Computed values

At the r2SCAN meta-GGA level, GeN2OSi (P21) (remark: doubtful) shows a mh* (harmonic average over directions) of 1.992 m0.
At the PBE+D3(BJ) level, BrIn2P (R3m) shows a mh* (harmonic average over directions) of 0.694 m0.
At the DFT (PBE) level, Ga5InN6 (Cm) (-2% biaxial strain in the (001) plane) shows a mh* (harmonic average over directions) of 0.393 m0, an E_strained − E_unstrained of 9.762 meV atom⁻¹ and an average in-plane stress (σxx + σyy)/2 (tensile > 0) of -6.328 GPa.
According to r2SCAN meta-GGA, lanthanum aluminum oxide (Imma) (remark: doubtful) has a mh* (harmonic average over directions) of 1.581 m0.
According to AM05, YGaAl2N4 (Cm) has a mh* (harmonic average over directions) of 1.737 m0.
According to DFT (PBE), an atomically thin sheet of Hf3Se8Zr has a mh* (harmonic average over directions) of 0.180 m0.
According to r2SCAN meta-GGA, NbO6Pb2Sc (Amm2) has a mh* (harmonic average over directions) of 0.654 m0.
At the rSCAN level, LaO6Pb2Ta (Fm-3m) shows a mh* (harmonic average over directions) of 0.551 m0.
At the DFT (PBE) level, RbAu3S2 (C2/m) (remark: doubtful) shows a mh* (harmonic average over directions) of 1.492 m0.
According to DFT (PBEsol), CdGeH2O4 (Pm) (+0.5% biaxial strain in the (001) plane) has a mh* (harmonic average over directions) of 1.502 m0.
According to r2SCAN meta-GGA, orthorhombic lanthanum dititanate (Cmc21) (+3% biaxial strain in the (001) plane) (remark: doubtful) has a mh* (harmonic average over directions) of 3.478 m0.
At the DFT-LDA level, SrCaO2 (R-3m) shows a mh* (harmonic average over directions) of 0.792 m0, a VRH shear modulus G of 72.30 GPa, an isotropic Young's modulus in the Voigt–Reuss–Hill (VRH) scheme of 179.2 GPa, a c11 of 204.0 GPa and a c12 of 65.87 GPa.